Calculations on V_O in low-density a-InGaZnO4 (4.75 g/cm³) (structure 4, 168 atoms per cell) with HSE06 (relaxed in HSE06) (remark: a learned potential made the glass; not checked against measurements; corrected for the glass's own relaxation) yield a long-range migration barrier from the deepest site (charge +2) of 1.53 eV.